[PBEsol] ScLuS2Br2, two-dimensional crystal (remark: doubtful): EA = 4.55 eV
[HSE06] (010) Pb5Se4Te surface (Immm), 9.3 Å thick film: EA = 3.56 eV
[PBEsol+D3(BJ)] Na2ZnPH (P21/m), (100) surface, 17.9 Å film: EA = 1.11 eV
[r2SCAN+D3(BJ)] Sn2TiS6 (P-31m), two-dimensional crystal, 2-layer slab: EA = 6.23 eV